Calculated properties

[LDA (SIESTA, on a learned potential's structure, single-ζ)] second configuration of the (11-24) grain boundary in ruthenium: RA product = 0.6414 fΩ m²
[PET-MAD (a learned potential)] across-type hop 28 of one Si atom along Si³⁺–O–Si⁴⁺ at the Si(001)–SiO2 boundary (model A, 167° Si–O–Si bridge): E_final − E_initial for the jump = -0.125 eV, migration barrier = 0.491 eV
[r2SCAN (VASP, relaxed)] Sb-for-Ge substitution at plane 4, site 3 (1 Ge + 3 Si coordination) in a-Ti0.50(Si,Ge)0.50-on-Si0.5Ge0.5 contact sample 2: segregation energy relative to the bulk = -0.309 eV, ΔΦBn = -0.484 eV, dopant-induced volume change ΔV = 8.63 Å³
[HSE06 (our DFT code)] oxygen adlayer on Nb(110): Ead of O at 1/4 ML coverage = -5.05 eV, adsorption energy of oxygen on increasing the coverage from 1/4 to 1/2 ML = -4.76 eV, energy of adsorption of additional oxygen from 1/2 up to 1 monolayer coverage = -3.80 eV, adsorbate-induced work function change at 1/4 ML = -0.21 eV
[DFT (r2SCAN)] In-doped a-Ti0.50(Si,Ge)0.50/Si0.5Ge0.5 contact sample 9 (dopant on Si site 1, plane 3, coordination: 2 Ge + 2 Si): dopant-induced volume change ΔV = 6.10 Å³, energy retained once the dopant has been removed = 0.0017 eV, magnitude of the residual volume change ΔV_res after dopant removal = 0.64 Å³
[kinetic Monte Carlo on the mean of r2SCAN and BEEF-vdW] oxygen on a monolayer of Pt on Ru(0001), after 30 L of O2 at 200 K: oxygen coverage θO = 0.00 ML
[PET-MAD (a learned potential)] Σ13(510) W GB (variant 2) with S_i in cavity 2: segregation energy per defect = -3.90 eV, grain-boundary free volume = 0.533 Å
[HSE06 with spin–orbit coupling] Sn for Si in plane 3 (site 1, with 4 Si as neighbours) at a contact of amorphous Ti0.50Si0.50 on Si, sample 3: segregation energy relative to the bulk = 0.109 eV, ΔΦBn = -0.0486 eV
[r2SCAN (CP2K, on a learned potential's structure)] C hopping along Si⁰-Si²⁺-O at a Si(001)/SiO2 interface, model A (entry 38: Si-Si 2.34 Å, Si-O-Si 143°): formation energy with respect to the atom in crystalline silicon = 0.76 eV, E_final − E_initial for the jump = 4.18 eV
[PET-MAD (a learned potential)] Pb hopping along O-Si⁴⁺-O at a Si(110)/SiO2 interface, model A (around 35: Si-O-Si 150° and 153°) at -0.1% strain: formation energy with respect to the atom in crystalline silicon = 1.97 eV, E_final − E_initial for the jump = 0.541 eV
[PET-MAD (a learned potential)] a Σ3 twist (110) grain boundary in Mo with C in hole 1 and S in hole 3: segregation energy per defect = -0.897 eV, grain-boundary free volume = 0.708 Å
[PET-MAD (a learned potential)] platinum diffusing by the O-Si⁴⁺-O route where SiO2 meets the Si(001) substrate (interface model A, around site 15, Si-O-Si bridging angles 140° and 139°): formation energy with respect to the atom in crystalline silicon = 3.51 eV, migration barrier = 2.02 eV
[BEEF-vdW (VASP, free layers: 2, k points: 12, layers: 4)] O adsorbed on monolayer Mo on W(110): Ead of O at 1/4 ML coverage = -4.14 eV, adsorption energy of oxygen on increasing the coverage from 1/4 to 1/2 ML = -3.84 eV, energy of adsorption of additional oxygen from 1/2 up to 1 monolayer coverage = -3.30 eV, ν⊥(O) at 1/4 ML = 468 cm^-1
[PET-MAD (a learned potential, unrelaxed)] As replacing Ge at site 5 of an amorphous Ti0.33(Si,Ge)0.67 film in contact with Si0.5Ge0.5 (sample 2, coordination: 5 Ti, 1 Ge, 1 Si): segregation energy relative to the bulk = -0.584 eV
[PET-MAD (a learned potential)] O_ads on Ti(0001) covered with one monolayer of Re (strain = +2%): Ead of O at 1/4 ML coverage = -6.08 eV, adsorption energy of oxygen on increasing the coverage from 1/4 to 1/2 ML = -4.79 eV, energy of adsorption of additional oxygen from 1/2 up to 1 monolayer coverage = -3.24 eV, ν⊥(O) at 1/4 ML = 389 cm^-1
[PET-MAD (a learned potential)] Σ13(134) Ir grain boundary with Cl substituted at the loose site and Si at the tight site: segregation energy per defect = -1.25 eV, grain-boundary energy γGB = 0.629 J/m², grain-boundary free volume = 1.14 Å
[LDA (CP2K, unrelaxed, minimal basis)] a Σ5(310) grain boundary in Mo: RA product = 0.4287 fΩ m²
[LDA (VASP, on a learned potential's structure)] Cu Σ5(310) GB with three O interstitials (sites 1, 2 and 3): segregation energy per defect = -1.25 eV, grain-boundary energy γGB = -2.02 J/m²
[DFT (r2SCAN)] Se for Si in the film (site 37, with 6 Ti and 1 Si as neighbours) at a contact of amorphous Ti0.50(Si,Ge)0.50 on Si0.5Ge0.5, wide sample 9: dopant-induced volume change ΔV = 5.01 Å³, energy retained once the dopant has been removed = 0.0019 eV, magnitude of the residual volume change ΔV_res after dopant removal = 0.12 Å³
[PET-MAD (a learned potential, grain ang: 16, relaxed ang: 12)] Rh Σ5(210) GB + P_i (site 1) + Rh vacancy (loose site): segregation energy per defect = -1.54 eV, grain-boundary free volume = 1.61 Å
[PET-MAD (a learned potential)] O hop at a thick Si(001)–SiO2 interface (model F, path Si²⁺-BH-Si⁴⁺, BH on the O site, across 24, θ(Si-O-Si) = 159°): E_final − E_initial for the jump = -0.626 eV, migration barrier = 2.52 eV
[PET-MAD (a learned potential)] Si⁰–Si²⁺–O migration pathway for boron at the interface of (001)-oriented silicon with SiO2 (model B, entry 55: Si–Si = 2.36 Å, Si–O–Si = 153°): E_final − E_initial for the jump = -0.708 eV, migration barrier = 1.29 eV
[PET-MAD (a learned potential)] a Σ5(210) grain boundary in Rh with Si in hole 1 and its roomy atom taken out: segregation energy per defect = -0.891 eV, grain-boundary free volume = 1.70 Å
[OrbMol (a learned potential, on PBE0 structures)] BF insertion into H3Si-NH2: binding energy Eb of the complex = 3.79 kJ mol⁻¹, insertion activation energy ΔE‡ = 15.64 kJ mol⁻¹, energy of reaction = -257.86 kJ mol⁻¹
[HSE06 (VASP)] oxygen on Hf(0001) at +1.5% strain: Ead of O at 1/4 ML coverage = -6.54 eV
[r2SCAN (our DFT code, on a learned potential's structure, grain ang: 15, mesh ang: 32, relaxed ang: 10)] Σ5(310) grain boundary in molybdenum with phosphorus replacing the host atom at the small-volume site: segregation energy per defect = -2.40 eV
[PET-MAD (a learned potential, unrelaxed)] boron impurity occupying silicon site 1 in plane 3, surrounded by 4 Si, at an amorphous Ti0.50Si0.50 contact on silicon (sample 1): segregation energy relative to the bulk = -0.508 eV
[PET-MAD (a learned potential, grain ang: 16, relaxed ang: 12)] a Σ13(320) grain boundary in Mo with S for its roomy atom and S for its tight atom: segregation energy per defect = -1.79 eV, grain-boundary free volume = 0.912 Å
[the mean of r2SCAN and BEEF-vdW] O adsorbed on monolayer Zn on Os/Re(0001) under +4.3% strain: Ead of O at 1/4 ML coverage = -2.41 eV, adsorption energy of oxygen on increasing the coverage from 1/4 to 1/2 ML = -2.12 eV, energy of adsorption of additional oxygen from 1/2 up to 1 monolayer coverage = -0.228 eV, energy of surface–subsurface layer interchange in the presence of chemisorbed O = 0.95 eV per atom
[MP2 (PySCF)] Al(NH2) insertion into H3Si-SiH3: insertion activation energy ΔE‡ = 122.75 kJ mol⁻¹, energy of reaction = -98.03 kJ mol⁻¹, singlet–triplet separation of the inserting reagent = 227.74 kJ mol⁻¹
[ωB97M-V (PySCF, def2-TZVPD)] AlF insertion into H3Sn-SbH2: insertion activation energy ΔE‡ = 95.32 kJ mol⁻¹, energy of reaction = -67.28 kJ mol⁻¹
[r2SCAN (VASP, on a learned potential's structure)] Si⁴⁺–O–Si⁴⁺ migration path of Pd in a-SiO2 (structure D, bridge no. 6, θ(Si–O–Si) = 116°): formation energy with respect to the atom in crystalline silicon = 2.07 eV, migration barrier = 0.471 eV